DFT results

Formula, System, Functional, Remark, Lattice constant a [angstrom], b [angstrom], Lattice parameter c [angstrom], Formula-unit volume [Å3], Mean octahedron–anion–octahedron bond angle [°], "Largest deviation of α, β or γ from 90° [°]"
perovskite modification of SrZrO₃, "(001) film at 0% biaxial strain, space group Pnma, pseudocubic axes a ≤ b", DFT-PBEsol, not checked against measurements, 4.089, 4.089, 4.092, 68.43, 155.0, 0.6